Calculated properties

Formula	Symmetry	Theory	Remark	Mixing enthalpy with respect to I$\bar{4}$2m Cu$_2$HgSnSe$_4$ and I$\bar{4}$2m Cu$_2$HgSnS$_4$ [meV/atom]
Cu$_2$HgS$_2$Se$_2$Sn	Fmm2, No. 42	HSE12	doubtful: it includes the strain energy of another functional's geometry	6.234
Cu$_2$HgS$_3$SeSn	Cm, No. 8	DFT-r2SCAN	-	2.577